* magnesium- and tin-codoped wurtzite AlN, with 16.7% and 16.7% of cation sites occupied, respectively, unstressed, one Al₃₂Mg₈Sn₈N₄₈ SQS, +P to −P along the lowest unconstrained path located, 48 f.u. switched: r²SCAN (remark: not checked against measurements) activation barrier for ferroelectric switching 71.8 meV per formula unit
* magnesium- and silicon-codoped wurtzite AlN, with 16.7% and 16.7% of cation sites occupied, respectively, (0001) film under +3% biaxial strain, one quasirandom Al₃₂Mg₈Si₈N₄₈ supercell, lowest of the unconstrained polarization-reversal paths found, 48 f.u. reversed: r2SCAN+rVV10 (remark: not checked against measurements) activation barrier for ferroelectric switching 74.6 meV per formula unit
* calcium- and hafnium-codoped wurtzite GaN, with 8.33% and 8.33% of cation sites occupied, respectively, (0001) film under -2% biaxial strain, one quasirandom Ga₄₀Ca₄Hf₄N₄₈ supercell, lowest of the unconstrained polarization-reversal paths found, 48 f.u. reversed: LDA (remark: not checked against measurements) activation barrier for ferroelectric switching 109.4 meV per formula unit
* Gd,Si-codoped polar orthorhombic (Pca2_1) HfO₂ with Gd on 12.5% and Si on 6.25% of the cation sites and compensating vacancies on 3.12% of the O sites, zero stress, single Hf₂₆Gd₄Si₂O₆₂ SQS, homogeneous polarization switching via the tetragonal phase: PBEsol (remark: not checked against measurements; the polar phase is strongly distorted; includes an atom's hop to another site; the tetragonal structure is distorted) activation barrier for ferroelectric switching 58.8 meV per formula unit, ΔE(reversed − initial), same dopant site occupancy 15.7 meV per formula unit, ½ΔP on switching, c-axis component 37.3 μC/cm2